compound	case	theory	remark	E_seg relative to a substitutional site in bulk Cu (negative if bound) [eV]
Pd solute at the Σ13 (320)/[001] symmetrical tilt grain boundary of fcc Cu	solute on the most highly compressed Cu site, 0.69 nm² of boundary per solute atom	DFT-r2SCAN	this method missed its lab check	0.22